- clean copper (111) surface, reaction Ru(dmbd)(CO)3 → Ru(dmbd)(CO)2* + CO* (Ru(dmbd)(CO)3 = tricarbonyl(2,3-dimethylbutadiene)ruthenium) at a full inhibitor layer of acetylacetone (enol) (bound by Hacac → C5H7O2* + ½ H2; 2.7 per nm²), 1.48 nm² supercell: r2SCAN+rVV10 (remark: the inhibitors move aside, over an unknown barrier) reacting Ru–C bond distance at the saddle point 2.72 Å, reacting C–Cu bond distance at the saddle point 3.33 Å
- bare Ru(0001), reaction Ru(tmm)(CO)3 → Ru(tmm)(CO)2* + CO* (Ru(tmm)(CO)3 = tricarbonyl(trimethylenemethane)ruthenium) at a full inhibitor layer of (dimethylamino)trimethylsilane (bound by SiMe3(NMe2) → SiC5H14N* + ½ H2; 1.9 per nm²), 1.57 nm² cell: r2SCAN+rVV10 (remark: the inhibitors move aside, over an unknown barrier) shorter forming-or-breaking Ru-C distance at the TS 1.87 Å, transition-state Ru-C distance of the reacting pairs, longer of the two 2.77 Å, Ru–Ru distance at the reaction center in the transition-state structure 3.04 Å